DFT results

PBE+D3(BJ) gives monoclinic In2TeSe (space group #8) (ε_[100] = -0.8%, uniaxial) a calculated bandgap energy of 0.25 eV.
GFN1-xTB (tight binding) gives rhombohedral Ge2Si3 (space group #160) ([11-20], [0001] shear strain component = +1.2%) a calculated bandgap energy of 0.16 eV.
AM05 predicts that cubic GaSb3N4 (space group #215) has a calculated bandgap energy of 0.00 eV.
DFT (r2SCAN) gives Rh2O3 (space group R-3c) a calculated bandgap energy of 0.98 eV. As measured, Rh2O3 (R-3c) has a band gap of 1.4 eV (I).